DFT results

Crystal, Space group, Functional, Volume [Å³/atom]
Cd₈Si₈Sb₁₅S, C2, HSEsol, 29.0
BiSc₆Se₄ (bismuth scandium selenide), Cmcm, r2SCAN+rVV10, 21.5
Ca₃Fe₄V₆O₂₄ (calcium iron vanadium oxide), P1̄, r2SCAN+U, 13.4
Pd₄Au intermetallic, Immm, DFT (r2SCAN), 15.5
Ti₇AgAl₂₄ intermetallic, P4/mmm, DFT (r2SCAN), 15.7
Sn8Nb7O24(AsO4), Cm, r2SCANh, 14.1
Na₄AgCl₅ (sodium silver chloride), I4/m, r2SCAN+rVV10, 21.4
Sc₃Rh₂In₃ intermetallic, Cmcm, DFT (r2SCAN), 20.5